Task: estimate the r2SCAN+U result for Ce1 Co1 O8 Pa2 (P42/nnm).
Answer: volume 12.6 A^3/atom

Q: What does DFT-r2SCAN give for Au1 Mn1 Pd1 (Imm2)?
A: The volume is 15.8 A^3/atom.

Q: What does DFT-PBE give for Cr1 Cu1 K1 Se3 (Cmcm)?
A: The volume is 23.1 A^3/atom.

Task: estimate the DFT-r2SCAN result for Sc3Be3Ge2Si (P-6m2).
Answer: volume 15.4 A^3/atom

Q: What does DFT-r2SCAN give for Dy2 S2 Te1 (Immm)?
A: The volume is 30.1 A^3/atom.

Q: What does r2SCAN+D4 give for Cd1 H4 O4 Zn1 (P21) (spin-paired calculation)?
A: The volume is 8.9 A^3/atom.

Task: estimate the DFT-r2SCAN result for Ga2 Li1 Ni1 (Fm-3m).
Answer: volume 12.4 A^3/atom

Q: What does rev-vdW-DF2 give for HfTaC (P3m1)?
A: The volume is 14.8 A^3/atom.